HSE06 predicts that Sr at the Hf position paired with the Cu interstitial (Sr_Hf–Cu_i) in baddeleyite-type HfO2 (charge +2, spin 1/2, about C1 symmetry, nucleus: Hf with 7 O at 2.01 to 2.45 Å, 2.04 Å from the atom with the most spin) (remark: the isotropic part lacks core polarization) has a ¹⁷⁷Hf A-tensor eigenvalue of smallest magnitude of -22.2 MHz, an intermediate-magnitude principal value of the ¹⁷⁷Hf hyperfine tensor of -23.4 MHz and a largest-magnitude principal value of the ¹⁷⁷Hf hyperfine tensor of -25.8 MHz. HSE06 gives Y at the Zr position paired with an O vacancy (Y_Zr–V_O) in ordered Hf0.5Zr0.5O2 in No. 7 (polar orthorhombic phase, Hf and Zr in alternate (001) planes, charge +2, spin 1/2, on the O site with 1 Hf and 2 Zr at a mean 2.11 Å, about C1 symmetry, nucleus: Hf with 7 O at 2.07 to 2.24 Å, 2.11 Å from the atom with the most spin) (remark: the isotropic part lacks core polarization) a ¹⁷⁷Hf A-tensor eigenvalue of smallest magnitude of -15.4 MHz, an intermediate-magnitude principal value of the ¹⁷⁷Hf hyperfine tensor of -15.5 MHz and a largest-magnitude principal value of the ¹⁷⁷Hf hyperfine tensor of -16.7 MHz. HSE06 gives F on O's site next to Hf on Al's site in α-Al2O3 in R-3c (charge +1, spin 1/2, about C1 symmetry, nucleus: Hf with 5 O at 1.99 to 2.12 Å and 1 F at 2.10 Å, part of the defect and with the most spin) (remark: hardly checked against measurements for such a metal; the orbital term is left out, and may be large; the isotropic part lacks core polarization) a ¹⁷⁷Hf A-tensor eigenvalue of smallest magnitude of 17.6 MHz, an intermediate-magnitude principal value of the ¹⁷⁷Hf hyperfine tensor of -20.2 MHz and a largest-magnitude principal value of the ¹⁷⁷Hf hyperfine tensor of 34.2 MHz. HSE06 predicts that Al at the Si position paired with Hf at the Si position (Al_Si–Hf_Si) in alpha-quartz SiO2 (charge 0, spin 1/2, about C1 symmetry, nucleus: Hf with 4 O at 1.90 to 2.01 Å, part of the defect, 2.01 Å from the atom with the most spin) (remark: HSE06, which gave the structure, may spread the hole too far; the isotropic part lacks core polarization) has a ¹⁷⁷Hf A-tensor eigenvalue of smallest magnitude of -8.60 MHz, an intermediate-magnitude principal value of the ¹⁷⁷Hf hyperfine tensor of -24.1 MHz and a largest-magnitude principal value of the ¹⁷⁷Hf hyperfine tensor of -25.1 MHz. HSE06 gives Al at the Si position paired with an O vacancy (Al_Si–V_O) in HfSiO4 in No. 141 (charge 0, spin 1/2, about Cs symmetry, nucleus: Hf with 7 O at 2.06 to 2.21 Å, 3.05 Å from the atom with the most spin) (remark: the isotropic part lacks core polarization) a ¹⁷⁷Hf A-tensor eigenvalue of smallest magnitude of 5.26 MHz, an intermediate-magnitude principal value of the ¹⁷⁷Hf hyperfine tensor of 6.83 MHz and a largest-magnitude principal value of the ¹⁷⁷Hf hyperfine tensor of 19.4 MHz. HSE06 predicts that Hf at the Ga position paired with Mg at the Ga position (Hf_Ga–Mg_Ga) in monoclinic Ga2O3 (charge +1, spin 1/2, on the Ga site with 6 O at a mean 2.00 Å and the Ga site with 6 O at a mean 2.00 Å, about C1 symmetry, nucleus: Hf with 6 O at 1.97 to 2.18 Å, part of the defect, 4.8 Å from the atom with the most spin) (remark: the isotropic part lacks core polarization) has a ¹⁷⁷Hf A-tensor eigenvalue of smallest magnitude of -0.03 MHz, an intermediate-magnitude principal value of the ¹⁷⁷Hf hyperfine tensor of -0.10 MHz and a largest-magnitude principal value of the ¹⁷⁷Hf hyperfine tensor of -0.11 MHz. HSE06 gives Ca at the Al position paired with Hf at the Al position (Ca_Al–Hf_Al) in wurtzite AlN in No. 186 (charge +1, spin 1/2, about C1 symmetry, nucleus: Hf with 4 N at 1.98 to 2.05 Å, part of the defect, 4.74 Å from the atom with the most spin) (remark: the isotropic part lacks core polarization) a ¹⁷⁷Hf A-tensor eigenvalue of smallest magnitude of 0.00 MHz, an intermediate-magnitude principal value of the ¹⁷⁷Hf hyperfine tensor of -0.05 MHz and a largest-magnitude principal value of the ¹⁷⁷Hf hyperfine tensor of -0.11 MHz.